## cadmium mercury zinc sulfide CdHgZn2S4 [P3m1]
PET-OMAD-S+D3(BJ) (machine-learned potential) results
lowest optical-branch frequency at the BZ center (negative for an imaginary mode): 22.70 1/cm
orientation-averaged phonon thermal conductivity at 300 K: 1.900 W m-1 K-1
in-plane (⊥ c) lattice thermal conductivity at 300 K: 2.484 W m-1 K-1
lattice thermal conductivity parallel to c (300 K): 0.732 W m-1 K-1
isotopically pure lattice thermal conductivity κ_pure at 300 K, averaged over x, y and z: 1.960 W m-1 K-1